DFT results

CCSD(T)//ωB97X-D3(BJ) predicts that the dipolar dissociation (DD) channel e⁻ + ReO(NH2) → [NH2]⁻ + [ReO]⁺ + e⁻ (gas phase) (remark: not checked against measurements; some of this molecule's thresholds have a large triples correction; a ground state's spin is unsure) has a thermodynamic threshold energy at 0 K of 11.86 eV.

ωB97M-V//ωB97X-D3(BJ) gives dissociative electron attachment to gas-phase TaCl4I yielding TaCl3I⁻ + Cl (remark: not checked against measurements) a thermodynamic threshold energy at 0 K of 1.32 eV.

B2GP-PLYP-D3(BJ)//ωB97X-D3(BJ) predicts that electron ionization of gaseous GaH(PH3) with neutral loss of GaH to leave PH3⁺ and 2 free electrons (remark: not checked against measurements) has a thermodynamic threshold energy at 0 K of 9.94 eV.

CCSD(T)//ωB97X-D3(BJ) gives the gas-phase dissociative electron attachment e⁻ + AsH(tBu) → As(tBu)⁻ + H (remark: not checked against measurements) a thermodynamic threshold energy at 0 K of 1.96 eV.

r2SCAN-D4//ωB97X-D3(BJ) gives the gas-phase DEA channel RuH2(CO)4 + e⁻ → RuH2(CO)3⁻ + CO (remark: not checked against measurements) a thermodynamic threshold energy at 0 K of -0.17 eV.

PBE0-D3(BJ)//ωB97X-D3(BJ) gives the gas-phase dissociative electron attachment e⁻ + nBuNH2 → nPr⁻ + CH2NH2 (parent molecule: butylamine) (remark: not checked against measurements) a thermodynamic threshold energy at 0 K of 3.47 eV.

PBE0-D3(BJ)//ωB97X-D3(BJ) gives gas-phase negative ion formation via e⁻ + MoCl2Br → MoCl2 + Br⁻ (remark: not checked against measurements) a thermodynamic threshold energy at 0 K of 0.09 eV.

r2SCAN-D4//ωB97X-D3(BJ) predicts that the gas-phase dissociative electron attachment e⁻ + CF2Cl → CF2⁻ + Cl (remark: not checked against measurements) has a thermodynamic threshold energy at 0 K of 2.03 eV.

ωB97M-V//ωB97X-D3(BJ) gives the gas-phase dissociative electron attachment e⁻ + ZnEt(iPr) → ZnEt + iPr⁻ (remark: not checked against measurements) a thermodynamic threshold energy at 0 K of 2.88 eV.

r2SCAN-D4//ωB97X-D3(BJ) predicts that the gas-phase dissociative ionization e⁻ + tBuNH2 → CH3C(CH2)(CH3)NH2 + H⁺ + 2 e⁻ (parent molecule: tert-butylamine) has a thermodynamic threshold energy at 0 K of 17.67 eV.

r2SCAN-D4//ωB97X-D3(BJ) predicts that the gas-phase dissociative ionization e⁻ + GeCl3(OtBu) → GeCl3 + OtBu⁺ (rearranged) + 2 e⁻ (remark: not checked against measurements) has a thermodynamic threshold energy at 0 K of 9.35 eV.

PBE0-D3(BJ)//ωB97X-D3(BJ) predicts that the gas-phase dissociative ionization e⁻ + nPrCOOH → CH3CH2CH2CO2 + H⁺ + 2 e⁻ (parent molecule: butyric acid) has a thermodynamic threshold energy at 0 K of 18.07 eV.